First-principles data

formula, symmetry, system, method, remark, "Seebeck coefficient (1e+18 cm⁻³ doping, 600 K) [μV K⁻¹]", "Seebeck coefficient (1e+19 cm⁻³ doping, 600 K) [μV K⁻¹]", "Seebeck coefficient (1e+20 cm⁻³ doping, 600 K) [μV K⁻¹]", "Seebeck coefficient (1e+21 cm⁻³ doping, 600 K) [μV K⁻¹]"
La2AuP2O, C2/m, holes in the valence band, r2SCAN + SOC, "The undoped crystal's own electrons and holes change the coefficient by 10 μV/K or more up to 10¹⁹ per cm³ at 300 K, up to 10²⁰ at 600 K and up to 10²⁰ at 900 K, and the second set's often at heavier doping and lower temperature too. Those values, of which some even have their sign reversed, hang on the gap, and on giving electrons and holes the same relaxation time. r2SCAN usually makes a gap too narrow. HSE06 gives these bands a gap of 0.18 eV", -29, -14, 87, 26